Calculated properties

| Formula | Symmetry | Case | Functional | Remark | Result | measured |
|---|---|---|---|---|---|---|
| PrTa3O9 | P2_1/m | - | DD-r2SCANH | 4f levels left out | offset of the lowest direct gap above the band gap computed with DD-r²SCANH 0.15 eV | - |
| LiHf5Te10(01-1) surface | P-1 | - | r2SCAN+rVV10 | - | surface energy γ 0.23 J/m^2 | - |
| Te2Se | P3m1 | - | r2SCAN+D4 | - | bulk modulus 26 GPa | - |
| zircon-type YAsO4 | - | - | a search for hops corrected in HSE06 (with a learned potential, which alone relaxed some or all structures) | - | HSE06-calculated migration energy E_m of Cu_i along the easiest route 0.031 eV | - |
| SrCrF4 | I4/mcm | - | DFT-HSE06 | - | calculated smallest direct gap 4.96 eV | - |
| MoZnAl2(213) surface | I4/mmm | - | DFT-r2SCAN | - | workfunction 4.32 eV | - |
| Be(10-10) surface | P6_3/mmc | - | DFT-r2SCAN | - | workfunction 4.52 eV | Be (hcp, P63/mmc): work function 4.98 eV |
| TmNiGe3 | Cmmm | - | DFT-r2SCAN | - | ΔE_f -0.58 eV/atom | - |
| AuGe15Te8Se8 | P1 | - | DFT-r2SCAN | - | crystallographic density D_x 5.81 g/cm³; energy relative to competing phases 78 meV atom⁻¹; E_coh per atom 3.20 eV/atom; density of states at the Fermi level 0.20 per eV per atom | - |
| Sr3Al3N5 | P-1 | - | DFT-r2SCAN | - | ΔE_f -1.30 eV/atom | - |
| ScZrN2 | P4/mmm | - | r2SCAN+rVV10 | - | V/N 11.6 A^3/atom | - |
| RuGe2(10-1) surface | C2/m | - | DFT-r2SCAN | on (10−1), next to Ge | ΔE‡_diss from H2O(g) (r²SCAN) 0.13 eV; energy barrier for H2O dissociation from the molecularly adsorbed state (r²SCAN) 0.49 eV; r2SCAN transition-state energy for H2O dissociation 0.13 eV; r2SCAN energy of H2O fragments coadsorbed on neighboring sites -0.88 eV | - |
| AlRuO4 | P21/c | interstitial N | DFT-r2SCAN | with the framework broken | interstitial nitrogen binding energy -3.31 eV | - |
| Zr4InC3(0001) surface | P6_3/mmc | - | the study of adsorption in HSE06+D4 (starting from r2SCAN's structures) | - | hydrogen adsorption energy E_ads at the HSE06-D4 level -1.61 eV; nitrogen adsorption energy E_ads at the HSE06-D4 level -3.23 eV; HSE06-D4 adsorption energy of H relative to that of N 1.61 eV | - |
| ThPdSi | P63mc | (11-24) surface | DFT-PBEsol | - | surface energy γ 1.53 J/m^2 | - |
| In(SH)S | Pmn21 | - | r2SCAN+rVV10 | - | ΔE_f -0.54 eV/atom | - |